Calculated properties

When F in place of one Si atom 0.5 Å below the Si-terminated tetragonal MoSi2(112) surface (F relaxes off the site) is calculated with RPBE on rescaled rev-vdW-DF2 geometries (remark: the same calculation in rev-vdW-DF2 missed its lab check on pure metals; metastable, as a structure with a displaced host atom lies lower), the incorporation energy of F in place of Si (F supplied by gaseous HF minus ½ H2, displaced atom going to crystalline Si) is 0.08 eV and the energy of segregation from the corresponding site 4.4 Å deep to this site (negative if favorable) is -3.69 eV. When C in place of one Si atom 0.5 Å below the Si/Ti-terminated C54-TiSi2(131) surface (axes a < b < c) is calculated with r2SCAN+rVV10 on rescaled rev-vdW-DF2 geometries (remark: the same calculation in rev-vdW-DF2 missed its lab check on pure metals; a host atom moved far off its site), the ΔE_sub for C replacing Si, with μ(C) = E(CH4, gas) − 2 E(H2, gas) and μ(Si) = E(solid Si) per atom is 2.94 eV and the energy of segregation from the corresponding site 4.6 Å deep to this site (negative if favorable) is -1.31 eV. When Mo(100) with one Mo atom 3.0 Å below the surface replaced by Cu is calculated with BEEF-vdW on rescaled rev-vdW-DF2 geometries (remark: the same calculation in rev-vdW-DF2 missed its lab check on pure metals), the E_f(Cu_Mo) with respect to solid Cu and Mo is 1.06 eV and the energy of segregation from the corresponding site 4.6 Å deep to this site (negative if favorable) is -0.24 eV.